Computed values

gallium(III) telluride (I4_1md) / DFT (PBEsol) / volume: 34.4 Å³ per atom